DFT results

## Al2Fe (space group P4/mmm, No. 123), Zn substitutional on Fe, 1 in 8
r²SCAN results
remark: doubtful: the cell isn't fully relaxed
substitution energy: 1.8 eV

## Fe3Si (space group Fm-3m), Ta substituting for Fe (next to 4 Fe and 4 Si), 1 in 24
PET-OMat-S (machine-learned potential) results
substitution energy: 1.2 eV

## NiTi2B2 (space group P4/mbm, No. 127), Cu substitutional on Ni, 1 in 8
PBEsol results
substitution energy: 0.9 eV

## Ga3PAsSb (space group Pmn21), Sn substituting for Ga (next to 1 As, 2 P and 1 Sb), 1 in 12
HSE06 results
remark: doubtful: it includes the strain energy of another functional's geometry
substitution energy: 1.6 eV

## B11 AgTi, Sb substitutional on Ti, 1 in 16
r²SCAN+D3(BJ)-ATM results
substitution energy: -0.3 eV

## TiCaGe2O7 (space group C2, No. 5), N substitutional on O (site 2 of 4), 1 in 21
LDA results
remark: doubtful: it includes the strain energy of another functional's geometry
substitution energy: 4.8 eV

## Sc4C2SbP (space group P-6m2), Sn substituting for Sb, 1 in 4
LDA results
remark: doubtful: it includes the strain energy of another functional's geometry
substitution energy: 0.3 eV

## discandium carbide (space group P-3m1, No. 164), Ag substitutional on Sc, 1 in 18
HSE06 results
substitution energy: 1.8 eV

## rhombohedral potassium niobium oxide, La substitutional on K, 1 in 7
PET-OMat-S (machine-learned potential) results
substitution energy: -3.2 eV

## RuIrNi2Al4 (space group R-3m), Cu substituting for Ir, 1 in 4
PBEsol results
substitution energy: 1.2 eV

## Lu3TaO7 (space group C2221), Pb substituting for Lu (7-fold site), 1 in 12
vdW-DF-cx results
remark: doubtful: it includes the strain energy of another functional's geometry
substitution energy: 7.5 eV

## Mn5Si3-type Zr5Si3 (space group P63/mcm), Mo substituting for Zr (8-fold site), 1 in 20
AM05 results
remark: doubtful: it includes the strain energy of another functional's geometry
substitution energy: 0.4 eV

## PtSr3 (space group P312, No. 149), Y substitutional on Sr, 1 in 18
HSE06 results
substitution energy: 0.2 eV

## Heusler AlPd2Ti (space group Fm-3m, No. 225), Sc substitutional on Ti, 1 in 8
PBEsol results
substitution energy: -0.8 eV

## Al7Co3MoTa (space group P1, No. 1), Si substitutional on Al (next to 10 Al, 1 Mo and 1 Ta), 1 in 21
PBEsol results
substitution energy: -0.1 eV

## MgY2Al (space group P4/mmm), Sn substituting for Al, 1 in 8
SG4 results
remark: doubtful: it includes the strain energy of another functional's geometry
substitution energy: -1.0 eV